[r²SCAN on HSE06 geometries] diamond cubic elemental silicon, platinum on a lattice site complexed with carbon on a lattice site, charge -1, spin 1/2, about Cs symmetry, nucleus: Pt with 1 C at 2.19 Å and 3 Si at 2.34 to 2.40 Å, part of the defect and with the most spin (remark: transition-metal guests' couplings missed their lab check; the orbital term is left out, and may be large; in a test radical the isotropic part was over 25% off the all-electron value): axial ¹⁹⁵Pt hyperfine coupling b (A∥ = a + 2b) = 221 MHz